DFT results

tantalum zinc silicide (TaZn₂Si) (#123) by GGA-PBEsol → elastic stiffness coefficient c13 125.2 GPa, elastic stiffness coefficient c33 162.7 GPa, elastic stiffness coefficient c44 74.53 GPa, Drude ħω_p (rms average over x, y and z) 6.311 eV, intraband plasma frequency ω_p (E ∥ ab) 6.743 eV, Drude plasma energy ħω_p along the c axis 5.342 eV
LiLuSTe (P3m1) by HISS → elastic stiffness coefficient c13 24.37 GPa, elastic stiffness coefficient c33 65.13 GPa, elastic stiffness coefficient c44 10.60 GPa, isotropic Poisson ratio (VRH) 0.308, aggregate compressional wave velocity V_P 3.553 km s⁻¹, aggregate shear-wave velocity V_S 1.871 km s⁻¹